First-principles data

r²SCAN predicts that an In atom (bonded to 5 O; 3.73 Å from the defect) at an O vacancy (charge +2; the missing O was bonded to 3 Ga; nearest metals Ga at 1.7 Å, Ga at 2.1 Å, Ga at 2.7 Å, Ga at 2.7 Å and In at 3.3 Å) in a-InGaZnO4 cooled at a rate of 3 × 10¹² K/s (remark: not checked against measurements; a learned potential made the glass; includes a lasting rearrangement of the glass; without the cell's charged background, about 0.2 eV higher per unit of positive charge; with the core hole its sign may differ) has an In 1s BE shift (initial state only) vs. mean In BE of the defect-free film of 0.05 eV and an initial-state ΔBE(In 1s) vs. the same atom without the defect of 0.04 eV. r²SCAN predicts that cubic W [Im-3m] (sheared along [-1-11] on the (112) plane with hydrostatic pressure held at 8 GPa, remaining stresses relaxed, stress and strain referenced to the hydrostatically compressed crystal) has a strain enthalpy at 1.4% shear strain of 1.7 meV per atom, a strain enthalpy at 3.5% shear strain of 10.6 meV per atom, a strain enthalpy at 7% shear strain of 41.3 meV per atom, a strain enthalpy at 10.5% shear strain of 89.0 meV per atom, a strain enthalpy at 14% shear strain of 150.0 meV per atom and a strain enthalpy at 17.5% shear strain of 218.4 meV per atom. DFT-LDA predicts that a (111) superlattice of perovskite SrTiO3 and CaHfO3 (3 and 1 cation planes in turn, stress-free) (remark: not checked against measurements) has a total energy relative to the perovskite end members (0.75 SrTiO3 + 0.25 CaHfO3) of 103.5 meV per formula unit. PBE0-D3(BJ)/SMD//B3LYP-D4 predicts that the aqueous cleavage of the Si-N bond of Si(NH2)-NH at a corner of the cage Si4(NH)6, whose other corners bear H (a cluster model of silicon nitride) by water (3 further explicit waters, in pure water, associative path) (remark: this method missed its lab check) has a Gibbs free energy of the reactant complex relative to the separated reactants at 25 °C of -3.2 kJ mol⁻¹, a ΔG‡(TS1) vs. separated reactants (Si–O formation + H transfer, 25 °C) of 73.3 kJ mol⁻¹, a free energy ΔG of the reaction intermediate referenced to infinitely separated reactants (adduct, 25 °C) of 28.9 kJ mol⁻¹, a G_rel(TS2) at 25 °C (Si–N bond rupture, isolated reactants = 0) of 39.0 kJ mol⁻¹ and a ΔG_PC relative to isolated reactants (T = 25 °C) of -92.7 kJ mol⁻¹. optB88-vdW//r2SCAN+rVV10 predicts that the reaction [C4H10O3P]H* + Hf(NMe2)4 → [C4H10O3P]Hf(NMe2)3* + HNMe2 (Hf(NMe2)4 = tetrakis(dimethylamido)hafnium) at a full inhibitor layer of butylphosphonic acid (bound by BuPO3H2 → PC4H10O3* + H*; 3.8 per nm²) on clean TiSi2(001) with the C54 structure (cell footprint 1.57 nm²) (remark: not checked against measurements; other bonds change too; the slab has a lower form; the top may be a constrained point on the way into the layer) has a saddle-point energy relative to the isolated reactants of -0.83 eV. scalar-relativistic r2SCAN gives a neutral Sc atom interacting with a neutral Zn atom in vacuum (energetically lowest electronic state obtained) an energy of the next electron configuration found above the lowest at 0.7 Å separation of 0.33 eV, an energy of the next electron configuration found above the lowest at 0.9 Å separation of 0.42 eV, an energy of the next electron configuration found above the lowest at 1 Å separation of 0.41 eV, an energy of the next electron configuration found above the lowest at 1.1 Å separation of 0.40 eV, an energy of the next electron configuration found above the lowest at 1.2 Å separation of 0.35 eV and an energy of the next electron configuration found above the lowest at 1.3 Å separation of 0.02 eV. non-spin-polarized r2SCAN+rVV10//rev-vdW-DF2 in VASP predicts that the reaction CH3NH2* → CH3NH* + H* on γ-TiAl(110) (remark: the same calculation in rev-vdW-DF2 missed its lab check; these minima needn't be the lowest) has an E_a,fwd (from the adjacent pre-TS minimum) of 1.052 eV and a transition-state energy relative to the local minimum just after it on the reaction path of 0.930 eV. ωB97X-D3(BJ) predicts that gaseous HfCp(OMe)2⁺ (singlet, cation of: (cyclopentadienyl)dimethoxohafnium) has a ZPE correction of 4.602 eV. r2SCAN+rVV10 predicts that the reaction [C2H2N3]H* + HfCl4 → [C2H2N3]HfCl3* + HCl at a full inhibitor layer of 1,2,4-triazole (bound by triazole → C2H3N3*; 3.8 per nm²) on bare Ru(0001) surface (cell footprint 1.57 nm²) (remark: not checked against measurements) has an E(separated products) − E(separated reactants) of -0.86 eV. rev-vdW-DF2 predicts that solid C6H18Ge2S (SMILES [CH3][Ge]([CH3])([CH3])[S][Ge]([CH3])([CH3])[CH3]) (molecular crystal, SG C2/c, 2 f.u./primitive cell, hypothetical packing modeled on the Si analog) has a ρ_calc of 1.584 g cm⁻³, a lattice parameter along the unique axis of 5.639 Å and a lowest Γ-point optical phonon wavenumber of 26 1/cm. r2SCAN+rVV10 on rescaled r2SCAN geometries predicts that a neutral vacant nitrogen site in tetragonal Ti2CN [I41/amd] (μ_N taken from the elemental phase) (remark: not checked against measurements) has a ΔE_f of 3.2 eV. r2SCAN+rVV10 gives AlN in the B4 (wurtzite) structure (-2% biaxial strain in the (0001) plane of the film) a Bader charge of Al (average) of 2.50 e and a Bader charge of N (average) of -2.50 e. scalar-relativistic r2SCAN gives a neutral In atom interacting with a neutral Cs atom in vacuum (lowest-lying state found, unrestricted orbitals) a 2M_S at R = 0.35 Å of 2, a 2M_S at R = 0.4 Å of 2, a 2M_S at R = 0.45 Å of 2, a 2M_S at R = 0.5 Å of 2, a 2M_S at R = 0.7 Å of 2 and a 2M_S at R = 0.9 Å of 2. RPBE//rev-vdW-DF2 gives the reaction H2* + F* → HF* + H* on Mo(110) precovered with 8.0 O per nm² (1.12 nm² of surface per periodic cell) (remark: it binds differently on the clean surface; the clean surface's value is doubtful) a transition-state destabilisation relative to the clean surface, both energies referenced to the gas (positive = less stable) of 0.88 eV. transition-state theory on HSE06-D3(BJ)//r2SCAN+rVV10 gives the reaction Ru(tmm)(CO)3 → Ru(tmm)(CO)2* + CO (Ru(tmm)(CO)3 = tricarbonyl(trimethylenemethane)ruthenium) at a full inhibitor layer of bis(dimethylamino)dimethylsilane (bound by SiMe2(NMe2)2 + H* → SiC4H12N* + C2H7N; 2.3 per nm²), less one molecule per cell, on hydroxylated monoclinic ZrO2(-111), with 4.5 bridging OH per nm² (1.33 nm² cell, gas at 10 Pa) (remark: not checked against measurements; an unconfirmed saddle; with estimated vibrations) a log10 of the net rate per site in s⁻¹ at 150 °C, ignoring competing reactions of -7.6, a log10 of the net rate per site in s⁻¹ at 250 °C, ignoring competing reactions of -6.2 and a log10 of the net rate per site in s⁻¹ at 350 °C, ignoring competing reactions of -5.2. GGA-PBEsol predicts that the band of the twist of SiH2 bonded to two Si (mixed with the wag of SiH2 bonded to two Si; one mode per cell) at the reacting site after the step Si2H6(g) → Si2H5* + H* (at the two atoms of one dimer (bare Si and bare Si)) on pristine Si(001)(2×1) (cell covering 2.4 square nanometres) (remark: the product may have lower forms) has a vibrational frequency in the harmonic approximation of 619 1/cm. HSE gives an O vacancy with added 2 H near the interface of amorphous Al2O3 on bixbyite In2O3(001) (0.0 Å into the bixbyite In2O3 from interface 1) (remark: one site in one model; the passivant doesn't stay bonded at the defect; a nearby site is lower; a lower state of another sort isn't counted; its depth differs with its charge; this method missed its lab check) an ε(+4/+2) relative to the valence band maximum of bixbyite In2O3 of 1.45 eV. ωB97M-V with measured sublimation enthalpies gives the reaction 1/2 [Al(N(CH3)2)3]2(g) + 1/3 [CuI]3(g) → Cu(s) + Al(N(CH3)2)2I(g) + CH3NCH2(g) + 1/2 H2(g) (remark: this method missed its lab check) a change in enthalpy on reaction, ΔH, at 298 K of 1.72 eV. r2SCAN + Kubo-Greenwood on PBEsol geometries predicts that Cu80Si20 in amorphous form (liquid-quenched, without atomic vibrations) (remark: this method missed its lab check on glasses; over 15% unsure, as the sampled cells differ; a learned potential made the glass) has an electrical resistivity in the T → 0 limit of 93.5 micro-ohm cm. PBE0-D3(BJ)//ωB97X-D3(BJ) gives the gas-phase oxidative addition Ir(CH2CHCH2)(CO)3 + Si2H6 → Ir(CH2CHCH2)(SiH3)2(CO)3 (remark: the same calculation in ωB97M-V missed its lab check on activation energies; part of the path wasn't followed, so the barrier may be higher) an enthalpic barrier at 298 K from infinitely separated reactants along the singlet reaction path of 59.5 kJ mol⁻¹. rev-vdW-DF2//r2SCAN+rVV10 predicts that SiMe3(NMe2) adsorbed on bare α-Al2O3(0001) (associative (non-dissociative) adsorption at 0.73 nm⁻²) (remark: not checked against measurements) has an adsorption energy E_ads (negative = exothermic) of -2.15 eV. PBE0-D3(BJ)//ωB97X-D3(BJ) gives the gas-phase dissociative ionization e⁻ + Ru(allyl)Cl(CO)2 → RuCl(CO)2 + allyl⁺ + 2 e⁻ (remark: not checked against measurements) a thermochemical threshold E_th(0 K) of 10.33 eV. r2SCAN+rVV10 gives MoCl5 adsorbed on TiN(111) surface with 1 ML of NH at the lattice positions of the next N layer (cell footprint 0.93 nm²) (remark: crowded by its periodic images; the adsorbed molecule is an ion) a change in the surface-normal dipole moment per cell on adsorption, positive if its positive end is on the vacuum side of -1.56 e Å, an adsorption-induced work function change of 3.03 eV, a vibrational zero-point term in the adsorption energy of 0.00 eV and an adsorption entropy from harmonic vibrational frequencies at 250 °C and 1 bar of -171 J/(mol K). ωB97X-D3(BJ) predicts that the reactant complex of the gas-phase reaction CoCp(CO) + SiF(OH)(OSiH3)2 → CoH(OSiF(OSiH3)2)Cp(CO) (triplet; second reactant: a molecular model of a silanol beside a fluoride; surface modeled: silica) has a net unpaired spin population on the atoms from the first reactant of 1.91.